## HgPdO2 [C2/m]
DD-r2SCANH with spin-orbit coupling results
calculated band gap: 1.58 eV

## Na2BaPb2TeSe3 [R3m]
r2SCAN+rVV10 results
shear modulus: 19 GPa
Young's modulus: 50 GPa